compound; case; functional; density of states within about 0.2 eV of the Fermi energy [states/eV per atom]
Nb (niobium); (001) surface, 16.5 Å film; optB86b-vdW; 1.351